A (010)-oriented surface of Sc2InAlN4 [C2/m, #12] (6.4 Å thick) was studied in PET-OMAD-S (machine-learned potential), where its surface energy equals 2.17 J/m².
A (101)-oriented surface of copper(II) oxide (CuO) [P4_2/mmc, #131] (10.1 Å thick) was studied in LDA (remark: doubtful: it includes the strain energy of another functional's geometry), where its surface energy equals 0.93 J/m².
The (10-10) surface of alpha-Ti [P63/mmc] (12.7 Å film) was studied in PBEsol (remark: doubtful: it includes the strain energy of another functional's geometry), where its surface energy equals 2.21 J/m². When Ti (P63/mmc) is measured, the mean surface energy is 1.7 J/m².
Within rigid-ion Morse (force field), a (100)-oriented surface of argutite (germania) (11.2 Å thick) is found to have a surface energy of 2.10 J/m².
Within r²SCAN+rVV10, the (110) surface of CoRhAl2 [P4/mmm] (6.2 Å film) (remark: doubtful: it includes the strain energy of another functional's geometry) is found to have a surface energy of 2.44 J/m².
A (010)-oriented surface of PtPdGe2 [P2_1/m, #11] (5.5 Å thick) was studied in LDA (remark: doubtful: it includes the strain energy of another functional's geometry), where its surface energy equals 1.48 J/m².
A (010)-oriented surface of SnGe2N4 [P2_1/m, #11] (8.0 Å thick) was studied in LDA, where its surface energy equals 2.09 J/m².
A (100)-oriented surface of AlSnN2Br [I-4m2, #119] (5.5 Å thick) was studied in LDA (remark: doubtful: it includes the strain energy of another functional's geometry), where its surface energy equals 1.14 J/m².